First-principles data

vdW-DF-C09 predicts that ordered LaAl0.25In0.75O in I4mm, tetragonal (remark: doubtful: it includes the strain energy of another functional's geometry) has an energy of mixing from LaInO and LaAlO in the P4/nmm structure of 2.597 meV/atom.

MACE-MPA-0 (machine-learned potential) predicts that La2AlInO2 in P4mm has an energy of mixing from LaInO and LaAlO in the P4/nmm structure of -1.546 meV/atom.